{"formula": "H-form P₄O₁₀", "xc": "r²SCAN+rVV10", "formation energy [eV/atom]": -2.10, "experiment": "formation enthalpy = -2984 kJ/mol, or -2.2091 eV/atom (hexagonal, 298.15 K, relative to white P)"}